compound & space group & system & theory & remark & result \\
\hline
tetragonal NiPdGe & P4/nmm & - & DFT-r2SCAN & - & plasma energy ħω_p along a 3.5 eV; plasma frequency ω$_p$ along c 3.3 eV \\
hexagonal LiTaO$_2$ & P6$_3$/mmc & - & DFT-r2SCAN & - & lithium phonon band centre 340 cm⁻¹; tantalum phonon band centre 211 cm⁻¹; oxygen phonon band centre 479 cm⁻¹ \\
NiVO3 & P-1 & at 300 K & r2SCAN+U & - & 50% thermal conductivity accumulation frequency 83 cm⁻¹; 90% thermal conductivity accumulation frequency 225 cm⁻¹ \\
monoclinic Ca$_4$Hf$_4$O$_{11}$ & Pm & at a temperature of 300 K & DFT-r2SCAN & - & 50% quantile of the κ$_L$-weighted phonon frequency distribution for a 100 nm grain size 67 cm⁻¹; 90% quantile of the κ$_L$-weighted phonon frequency distribution for a 100 nm grain size 295 cm⁻¹ \\
orthorhombic HfZr$_2$N$_4$ & Cmcm & p-type carriers & r2SCAN with spin–orbit coupling & The undoped crystal's own electrons and holes change the coefficient by 10 μV/K or more up to 10¹⁸ per cm³ at 300 K, up to 10¹⁹ at 600 K and up to 10²⁰ at 900 K, and the second set's often at heavier doping and lower temperature too. Those values, of which some even have their sign reversed, hang on the gap, and on giving electrons and holes the same relaxation time. r2SCAN usually makes a gap too narrow. HSE06 gives these bands a gap of 0.71 eV & maximum PF/τ at 300 K 8.0 ×10¹⁰ W/(m K² s); maximum PF/τ at 600 K 21 ×10¹⁰ W/(m K² s); maximum PF/τ at 900 K 38 ×10¹⁰ W/(m K² s) \\
rhombohedral Na$_4$Sn$_2$Si$_3$O$_{12}$ & R-3c & - & DFT-r2SCAN & - & specific heat capacity at constant volume c$_V$ (T = 298 K) 0.623 J/g·K \\
GaGeO3 & P-31m & at 300 K & DFT-r2SCAN & - & 50% quantile of the κ$_L$-weighted phonon frequency distribution for a 100 nm grain size 97 cm⁻¹; 90% quantile of the κ$_L$-weighted phonon frequency distribution for a 100 nm grain size 218 cm⁻¹ \\
monoclinic VSb(PO$_4$)$_2$ & P2$_1$/m & at a temperature of 600 K & r2SCAN+U & - & 50% quantile of the κ$_L$-weighted phonon frequency distribution for a 100 nm grain size 65 cm⁻¹; 90% quantile of the κ$_L$-weighted phonon frequency distribution for a 100 nm grain size 353 cm⁻¹ \\
monoclinic YVOSe$_2$ & C2/m & - & DFT-r2SCAN & - & average phonon frequency ⟨ω⟩ 211 cm⁻¹; Debye temperature from the first moment of the phonon density of states 405 K; widest phononic band gap 35 cm⁻¹; zero-point energy (ZPE) 39.3 meV/atom; specific heat capacity at constant volume c$_V$ (T = 298 K) 0.358 J/g·K \\
glaserite-type K$_3$YV$_2$O$_8$ & - & electrons as charge carriers & r2SCAN with spin–orbit coupling & - & thermoelectric power (TEP) at 900 K with doping of 1e+18 per cubic centimetre -772 μV K⁻¹; thermoelectric power (TEP) at 900 K with doping of 1e+19 per cubic centimetre -574 μV K⁻¹; thermoelectric power (TEP) at 900 K with doping of 1e+20 per cubic centimetre -377 μV K⁻¹; thermoelectric power (TEP) at 900 K with doping of 1e+21 per cubic centimetre -186 μV K⁻¹ \\
half-Heusler TbPtSb & - & at a temperature of 300 K & DFT-r2SCAN & - & median mean free path of heat carriers 22 nm; median speed of heat-carrying phonons 1.8 km/s; median lifetime of the phonons responsible for heat conduction 11 ps \\
rhombohedral BaTa$_2$O$_3$(AsO$_4$)$_2$ & R-3m & electrons as charge carriers & r2SCAN with spin–orbit coupling & - & thermoelectric power (TEP) at 300 K with doping of 1e+18 per cubic centimetre -513 μV K⁻¹; thermoelectric power (TEP) at 300 K with doping of 1e+19 per cubic centimetre -315 μV K⁻¹; thermoelectric power (TEP) at 300 K with doping of 1e+20 per cubic centimetre -123 μV K⁻¹; thermoelectric power (TEP) at 300 K with doping of 1e+21 per cubic centimetre -44 μV K⁻¹ \\